freestanding ZrO2 membrane with (011) faces and 8 cation layers, derived from the monoclinic P21/c polymorph, 2×1 cell, bare; LDA on r2SCAN+rVV10 geometries (remark: not checked against measurements); surface energy (mean of both faces) 1.69 J/m2; energy relative to the bulk monoclinic (P21/c) phase 500.0 meV per cation; magnitude of the difference between its faces' vacuum levels 0.00 eV
freestanding HfO2 membrane with (-101) faces and 8 cation layers, derived from the monoclinic P21/c polymorph, with 1 HF taken up on each face per 35 Å² cell; r2SCAN on r2SCAN+rVV10 geometries (remark: not checked against measurements); surface energy (mean of both faces, relative to the crystal and free HF at 0 K) 0.41 J/m2; energy relative to the bulk monoclinic (P21/c) phase and free HF at 0 K 111.9 meV per cation; energy change from the bare film (per HF taken up, negative if favorable) -2.602 eV
vacuum-separated Hf0.5Zr0.5O2 (112) slab containing 8 cation planes and constructed from the tetragonal structure (space group P42/nmc), indexed on a 3.6 × 3.6 × 5.2 Å cell, Hf and Zr in alternate planes, with 1 × (O replaced by NH) on each face per 37 Å² cell; HSE06 on r2SCAN+rVV10 geometries (remark: not checked against measurements; it may have no barrier to the lower form; only metastable); surface energy (mean of both faces, relative to the crystal and free NH3 and H2O at 0 K) 1.98 J/m2; energy relative to the bulk monoclinic (P21/c) phase and free NH3 and H2O at 0 K 692.4 meV per cation